Q: What does r²SCAN+rVV10 give for a sheet of MnSeF (space group P3m1) (1 layer) (remark: doubtful)?
A: The electron work function is 5.58 eV.